First-principles data

As measured, LiNbO3 (R3c) has an optical gap of 3.8 eV (single crystal, approximate, absorption edge at 330 nm). According to AM05, ilmenite-type lithium niobate has a calculated widest gap near the Fermi level of 4.005 eV and a calculated gap between filled and empty levels of 4.005 eV.